Simulation summary

Q: What does r2SCAN meta-GGA give for monoclinic CaSn(AsO₄)₂ (space group C2/m)?
A: The DOS effective mass md* of the conduction band is 0.47 m_e, the effective density of states at the conduction band edge at 300 K is 8.1e+18 per cm³, the splitting between the lowest and second-lowest conduction bands is 2.43 eV, the hole effective mass is 2.7 m_e, the mdh* is 4.5 m_e and the valence band effective density of states Nv at 300 K is 2.4e+20 per cm³.

Task: estimate the r²SCAN+rVV10 result for CsK2BiCl6 (space group C2/c).
Answer: DOS effective mass md* of the conduction band 2.7 m_e, effective density of states at the conduction band edge at 300 K 1.1e+20 per cm³, splitting between the lowest and second-lowest conduction bands 0.00 eV, hole effective mass 8.0 m_e, mdh* 8.2 m_e and valence band effective density of states Nv at 300 K 5.9e+20 per cm³

Task: estimate the r2SCAN meta-GGA result for EuAlF6 (space group Fm-3m).
Answer: DOS effective mass md* of the conduction band 9.2 m_e, effective density of states at the conduction band edge at 300 K 7e+20 per cm³, E_CBM(opposite spin) − E_CBM 3.76 eV, hole effective mass 39 m_e, mdh* 23 m_e and valence band effective density of states Nv at 300 K 2.7e+21 per cm³

Q: What does r2SCAN meta-GGA give for monoclinic KCuPdS₅ (space group P2₁/m)?
A: The DOS effective mass md* of the conduction band is 4.2 m_e, the effective density of states at the conduction band edge at 300 K is 2.2e+20 per cm³, the splitting between the lowest and second-lowest conduction bands is 0.00 eV, the hole effective mass is 1.4 m_e, the mdh* is 2.6 m_e and the valence band effective density of states Nv at 300 K is 1e+20 per cm³.

Task: estimate the r2SCAN meta-GGA result for monoclinic ZnSiAsP (space group Cc).
Answer: DOS effective mass md* of the conduction band 0.50 m_e, effective density of states at the conduction band edge at 300 K 8.7e+18 per cm³, splitting between the lowest and second-lowest conduction bands 0.30 eV, hole effective mass 0.36 m_e, mdh* 0.42 m_e and valence band effective density of states Nv at 300 K 6.8e+18 per cm³

Task: estimate the r2SCAN meta-GGA result for monoclinic Na₂Cu(AsO₄)(CO₃) (space group P2₁/m).
Answer: DOS effective mass md* of the conduction band 12 m_e, effective density of states at the conduction band edge at 300 K 1e+21 per cm³, energy separation to the next conduction band of the same spin 0.00 eV, mdh* 22 m_e, valence band effective density of states Nv at 300 K 2.6e+21 per cm³ and valence-band separation Ev1 − Ev2 within the VBM spin channel 0.00 eV

Task: estimate the r2SCAN meta-GGA result for Na2PtSe2 (space group Cmc21).
Answer: DOS effective mass md* of the conduction band 1.9 m_e, effective density of states at the conduction band edge at 300 K 6.3e+19 per cm³, splitting between the lowest and second-lowest conduction bands 0.29 eV, hole effective mass 1.6 m_e, mdh* 1.8 m_e and valence band effective density of states Nv at 300 K 6.3e+19 per cm³

Q: What does r²SCAN+U give for Cs3MoF6 (space group I4/mmm)?
A: The DOS effective mass md* of the conduction band is 0.31 m_e, the effective density of states at the conduction band edge at 300 K is 4.4e+18 per cm³, the energy separation to the next conduction band of the same spin is 1.17 eV, the E_CBM(opposite spin) − E_CBM is 0.11 eV, the hole effective mass is 20 m_e and the mdh* is 12 m_e.

Q: What does r2SCAN meta-GGA give for CaMgSi2O6 (space group C2/c)?
A: The DOS effective mass md* of the conduction band is 0.49 m_e, the effective density of states at the conduction band edge at 300 K is 8.5e+18 per cm³, the splitting between the lowest and second-lowest conduction bands is 2.31 eV, the hole effective mass is 6.7 m_e, the mdh* is 9.2 m_e and the valence band effective density of states Nv at 300 K is 7e+20 per cm³.

Task: estimate the r2SCAN meta-GGA result for trigonal K₂NaRhH₆ (space group P3̄m1).
Answer: DOS effective mass md* of the conduction band 1.8 m_e, effective density of states at the conduction band edge at 300 K 5.8e+19 per cm³, splitting between the lowest and second-lowest conduction bands 0.75 eV and energy offset between the first and second valence bands 0.00 eV

Q: What does r²SCAN+rVV10 give for orthorhombic C₄H₄CuN₄O₆ (space group Pmna)?
A: The DOS effective mass md* of the conduction band is 22 m_e, the effective density of states at the conduction band edge at 300 K is 2.6e+21 per cm³, the energy separation to the next conduction band of the same spin is 0.00 eV, the hole effective mass is 28 m_e, the mdh* is 8.9 m_e and the valence band effective density of states Nv at 300 K is 6.7e+20 per cm³.

Q: What does r2SCAN meta-GGA give for Cu2HfSe2S (space group C2/m)?
A: The DOS effective mass md* of the conduction band is 1.2 m_e, the effective density of states at the conduction band edge at 300 K is 3.2e+19 per cm³, the splitting between the lowest and second-lowest conduction bands is 0.49 eV, the hole effective mass is 0.95 m_e, the mdh* is 2.1 m_e and the valence band effective density of states Nv at 300 K is 7.5e+19 per cm³.

Q: What does r²SCAN+rVV10 give for tetragonal GdOAt (space group P4/nmm)?
A: The DOS effective mass md* of the conduction band is 8.7 m_e, the effective density of states at the conduction band edge at 300 K is 6.4e+20 per cm³, the energy separation to the next conduction band of the same spin is 0.02 eV, the hole effective mass is 0.60 m_e, the mdh* is 3.3 m_e and the valence band effective density of states Nv at 300 K is 1.5e+20 per cm³.

Task: estimate the r2SCAN meta-GGA result for cubic K₂EuIO₆ (space group Fm3̄m).
Answer: DOS effective mass md* of the conduction band 3.2 m_e, effective density of states at the conduction band edge at 300 K 1.4e+20 per cm³, energy separation to the next conduction band of the same spin 3.16 eV, E_CBM(opposite spin) − E_CBM 2.96 eV, hole effective mass 2.7 m_e and mdh* 4.0 m_e

Task: estimate the r2SCAN meta-GGA result for cubic Cu₂MgO₄ (space group Fd3̄m).
Answer: DOS effective mass md* of the conduction band 1.3 m_e, effective density of states at the conduction band edge at 300 K 3.9e+19 per cm³, energy separation to the next conduction band of the same spin 0.00 eV, E_CBM(opposite spin) − E_CBM 4.08 eV, hole effective mass 3.8 m_e and mdh* 7.8 m_e

Q: What does r2SCAN meta-GGA give for rhombohedral ordered K₀.₅Na₀.₅AlH₄ (space group R3̄m)?
A: The DOS effective mass md* of the conduction band is 0.61 m_e, the effective density of states at the conduction band edge at 300 K is 1.2e+19 per cm³, the splitting between the lowest and second-lowest conduction bands is 0.33 eV, the hole effective mass is 1.7 m_e, the mdh* is 6.0 m_e and the valence band effective density of states Nv at 300 K is 3.7e+20 per cm³.